Simulation summary

- tantalum(V) oxide (#8), +1.6% uniaxial strain along [001]: r²SCAN mh* (harmonic average over directions) 2.280 m_e